PBEsol predicts that YScO3 (Pnma) (-2% uniaxial strain along [001]) has a median energy of optical transitions of 8.202 eV, a strain energy of 3.439 meV per atom and a σ (uniaxial, tension positive) of -4.263 GPa.